Calculated properties

## La$_{8}$O$_{8}$SeTe$_{3}$ [P4/mmm, No. 123]
r²SCAN results
valence-band separation E$_{v1}$ − E$_{v2}$: 0.00 eV

## Co$_{4}$Ga$_{5}$Mn [P4/mmm, No. 123]
r²SCAN results
rigidity modulus: 75.5 GPa
Young's modulus (Y): 194 GPa
ν: 0.29
calculated density: 8.79 g/cm^3
bulk modulus: 153 GPa
universal elastic anisotropy index: 1.1

## olivine lithium cobalt arsenate
HSE results
theoretical bandgap energy: 3.94 eV

## Mo$_{3}$O$_{16}$P$_{3}$ [P-1, No. 2]
r2SCAN+U shifted to the HSE06 gap results
long-wavelength refractive index: 2.02
ion-clamped dielectric constant: 4.07
589 nm refractive index: 2.07
zero-frequency electronic birefringence Δn(0): 0.182
birefringence Δn at 589 nm: 0.180
direct-transition absorption onset at α = 1 × 10⁴ cm⁻¹: 1.14 eV

## Au$_{2}$NiSn$_{4}$ [R-3m, No. 166]
r²SCAN results
reflectance at 450 nm: 69 %
reflectance at 550 nm: 68 %
reflectance at 633 nm: 66 %
reflectance at 650 nm: 66 %

## Li$_{2}$W$_{2}$O$_{7}$ (lithium ditungstate) [P-1, No. 2]
r²SCAN results
density-of-states mass of conduction electrons: 6.0 mₑ
effective DOS N$_{c}$ (T = 300 K): 3.7e+20 cm⁻³
energy of the next conduction band above the lowest one: 0.17 eV
effective mass (holes): 8.2 mₑ
hole DOS mass m$_{dh}$: 11 mₑ
valence-band effective DOS at room temperature: 9.5e+20 cm⁻³

## Se$_{4}$Tl$_{2}$UY [P2/m, No. 10]
r2SCAN+rVV10 results
avg. Bader vol. (Tl): 30.9 Å3
avg. Bader vol. (Y): 15.5 Å3
avg. Bader vol. (U): 22.3 Å3
avg. Bader vol. (Se): 33.7 Å3

## Ga$_{2}$Sn$_{2}$Zr$_{5}$ [Cmce, No. 64]
r²SCAN results
average Bader charge of Zr: 1.25 e
average Bader charge of Ga: -1.60 e
average Bader charge of Sn: -1.51 e

## Ba3InZr2O9 [P-3m1]
HSE results
theoretical single-spin-channel band gap: 5.98 eV

## AgCa$_{4}$Ga$_{3}$ [Pmm2, No. 25]
r²SCAN results
400–700 nm absorption cross section per volume of a sphere in water in the small-particle limit: 32 μm²/μm³
700–1350 nm absorption cross section per volume of a sphere in water in the small-particle limit: 5.8 μm²/μm³

## SrCaZnSbAs [Cmc21]
r2SCAN+rVV10 results
bulk modulus: 46 GPa

## Ba2Au12Al7 [P-6]
r²SCAN results
average Bader charge of Ba: 1.32 e
average Bader charge of Au: -1.24 e
average Bader charge of Al: 1.75 e